| Formula | Symmetry | Case | Method | Remark | Result |
|---|---|---|---|---|---|
| hexagonal GaN | - | Tc atom occupying a Ga lattice site, in its lowest form at each charge | r2SCAN | not checked against measurements | transition level above valence band (+1/0) 1.96 eV; pressure coefficient of the transition level's height above the valence band (+1/0) 0 meV/GPa; pressure coefficient of the transition level's depth below the conduction band (+1/0) 35 meV/GPa |
| amorphous HfO2 with 6.7×10¹⁴ OH/cm² | - | reaction Ru(tmm)(CO)3 → Ru(tmm)(CO)2* + CO (Ru(tmm)(CO)3 = tricarbonyl(trimethylenemethane)ruthenium) at a full inhibitor layer of (dimethylamino)trimethylsilane (bound by SiMe3(NMe2) + H* → SiC3H9* + C2H7N; 2.5 per nm²), 1.19 nm² cell | ωB97M-V//r2SCAN+rVV10 | not checked against measurements; a higher saddle may lie on the way; an unconfirmed saddle; one patch of a glass that a learned potential made | transition-state energy (relative to the separated reactants) 2.14 eV; activation barrier (from the adsorbed state) 2.96 eV; shift of the transition-state energy by the inhibitor (inhibited less uninhibited surface, each at its best site) 1.44 eV |
| cyclo-[C(CH2CH3)(SiI3)CHCHCHCH] on Si-terminated CoSi2(111) | - | - | rev-vdW-DF2 | this method missed its lab check | adsorption energy (negative if bound) -0.80 eV; formation energy (against CH4(g), SiH4(g), HI(g) and H2(g)) 4.20 eV |
| added oxygen atom in amorphous Ti42Si8N50 | - | in one cell, at the most stable site, with nearby atoms Ti 1.97, Ti 2.01, Ti 2.14, Ti 2.20 Å away | r2SCAN | a learned potential made the glass | Bader charge of O -1.29 e; rough partial volume of O 0.4 Å³; largest displacement of a host atom (one of Ti) 0.26 Å |
| low-cristobalite SiO2(101) with 4.9 single silanol groups per square nanometre | - | reaction O-AlEt2* + H2O + H2O → O-AlEt(OH)* + C2H6 + H2O (co-reactant's ligand exchange; following O-H* + AlEt3 → O-AlEt2* + C2H6; the grafted Al is bonded to one O and one OH of the surface), 1.63 nm² cell | RPBE//r2SCAN+rVV10 | not checked against measurements | co-adsorption energy of both molecules before reaction (negative if bound) -0.94 eV; reaction energy (from the separated reactants to the separated products) -2.07 eV; reaction energy (from the separated reactants to the adsorbed products, before desorption) -2.48 eV; desorption energy of both gaseous products 0.41 eV |
| gas-phase reaction Al(CH3CH(CH2)CH3)Br2 → AlBr2 + CH3CH(CH2)CH3 | - | - | PBE0-D3(BJ) | not checked against measurements | reaction enthalpy at 298 K 312.3 kJ/mol; reaction entropy at 298 K and 1 bar 184 J/(mol K) |
| interstitial O at the Σ5 (210)[001] symmetric tilt grain boundary in CsCl-type RuAl | - | 0.84 solute atoms per nm² | LAK + Landauer transport | the same calculation in r2SCAN missed its lab check on pure metals' clean boundaries; may not be converged | specific resistance added to the clean boundary's -0.010 fΩ m²; specific resistance 1.94 fΩ m²; mean electron reflection probability 72.1 %; Landauer conductance per area 0.3711 ×10¹⁵ S/m² |
| TaN | P-6m2 | cleavage fracture on (11-20) planes, WC-type structure, cut between atomic planes 1.47 Å apart, with Ta and N outermost on both sides | r2SCAN | not checked against measurements; r2SCAN probably overstates the clean faces' magnetism | relaxed work of separation (both faces together, in the 1×1 cell) 6.81 J/m²; rigid work of separation (both faces together, unrelaxed) 7.94 J/m²; peak traction (in rigid separation) 67.7 GPa; opening at the peak traction 0.55 Å; rigid work of separation per broken bond 1.82 eV |